According to DFT-LDA, CaMg$_3$O$_8$ (calcium magnesium oxide) [No. 148] (remark: doubtful: it includes the strain energy of another functional's geometry) has an energy of mixing ΔE$_{mix}$ (reference states: MgO$_2$ and CaO$_2$, both in space group Pa$\bar{3}$) of 9.829 meV per atom.